Q: What does DFT-HSE06 give for Hf$_{2}$N$_{2}$S [#164] (4 GPa)?
A: The calculated band gap is 1.82 eV.

Q: What does TPSSh give for CoAs$_{2}$O$_{6}$ [#162] (remark: not the ground state)?
A: The calculated band gap is 2.79 eV.